the reaction Zn(C2H5)* → Zn* + C2H5* on W(110) was studied in harmonic transition-state theory on r²SCAN+rVV10//rev-vdW-DF2 (remark: the same calculation in rev-vdW-DF2 missed its lab check on barriers), where its log₁₀ of the forward rate constant kf (s⁻¹) at 200 °C equals 10.6, its log₁₀ of the forward rate constant kf (s⁻¹) at 300 °C equals 10.8, its log₁₀ of the forward rate constant kf (s⁻¹) at 400 °C equals 10.9 and its log10 of the reverse rate constant in s⁻¹ at 300 °C, per site at unit coverages equals 4.5.
Within LAK on r²SCAN geometries, an In atom (neighbours O at 2.10, 2.18, 2.21 and 2.21 Å; nearest metal In at 3.06 Å; 1.88 Å from the defect) with the most spin in its sphere at an O vacancy holding one H (charge 0; as H on metal; the missing O was bonded to 3 In; nearest metals In at 1.9 Å, In at 2.1 Å, In at 2.5 Å, Zn at 2.6 Å and In at 3.6 Å) in amorphous In-Ga-Zn oxide (In:Ga:Zn = 3:1:1) (remark: a learned potential made the glass; this form is never the stable one in HSE06) is found to have a Ns↑ − Ns↓ in the atom's PAW sphere of 0.088 electrons, a l = 1 projected spin population in the atom's PAW augmentation sphere of 0.089 electrons and a net spin of d character in the atom's projector augmented-wave sphere of 0.003 electrons.
Within r2SCAN, the recoil ejection of SiH from the surface of H-covered Si(111) with one H adsorbed on each first-layer Si atom (kick along the outward normal to the group SiH as a whole, which has 3 Si-Si bonds to the surface and whose Si lies 1.50 Å below the highest atom, 1.15 nm² cell at 0 K) is found to have a mean length of its Si-Si bonds to the surface (before the kick) of 2.35 Å, a Si-H bond length within the group (before the kick) of 1.50 Å and a group Bader charge q_Bader before recoil of 0.05 e.
Within r2SCAN, Si on Al's site in alpha-Al2O3 (space group R-3c) (charge -1) is found to have an on-site spring constant k_min of silicon in the most compliant direction of 9.2 eV/Å², an on-site force constant of Si along the intermediate principal axis of 13.8 eV/Å² and a Si self-force constant along the stiffest principal axis of 15.6 eV/Å².
A surface Ga atom (bonded to 3 As, and to O of the adsorbate; 0.5 Å below the adsorbate-free surface's top heavy atom; one of 2 alike) beside intact adsorbed MoO2Cl2 on pristine GaAs(110) (coverage 0.74 per nm²) was studied in r²SCAN ΔSCF on r²SCAN+rVV10 geometries (remark: its lab check passed, but had no case like this; its calibration, in a metal, may not carry over), where its Ga 2p3/2 binding energy (referenced to the vacuum level of the adsorbate-free surface, calibrated to one measured line) equals 1121.93 eV.
An interstitial hydrogen atom complexed with an oxygen self-interstitial in monoclinic ZrO2 (space group P21/c, #14) (charge 0, spin 1/2, about C1 symmetry, nucleus: H with 1 O at 0.97 Å and 1 Zr at 2.54 Å, part of the defect, 2.31 Å from the atom with the most spin) was studied in HSE06 (remark: this charge is never the stable one), where its isotropic component of the ¹H hyperfine tensor equals -18.0 MHz, its axial component b of the ¹H hyperfine tensor (with A∥ = a + 2b) equals 13.7 MHz, its net spin within the atom's Voronoi cell equals 0.002 electrons, its Ns↑ − Ns↓ in the atom's PAW sphere equals -0.004 electrons and its local p-channel spin population (PAW-sphere projection) equals 0.002 electrons.
The reaction BuNH2 → C4H11N* (in which the surface's N-Si bond parts; BuNH2 = butylamine) on a-Si3N4 surface bearing 4.3 NH2 groups and 4.3 NH groups per nm² (1.16 nm² cell) was studied in r²SCAN+rVV10 (remark: one patch of a glass that a learned potential made; the slab has a lower form), where its Bader charge on the reacting Si atom in the transition state equals 3.12 e.
Within rev-vdW-DF2//r²SCAN+rVV10, an inhibitor layer of butylsilane (bound by SiH3(nBu) → SiC4H11* + ½ H2) on bare (111) face of copper (1.48 nm² cell) (remark: r2SCAN+rVV10 missed its lab check on layers' densities and losses; a denser layer of further products may form) is found to have a saturated surface coverage, with filling stopped when sites run out or the energy gain per further molecule is more than 0.8 eV below that of the first of 6.1 molecules per nm².